Calculated properties

When Sn4Ge2S3Te3 [P2/m] is calculated with HSE (remark: doubtful: it includes the strain energy of another functional's geometry), the formation enthalpy is -0.12 eV/atom.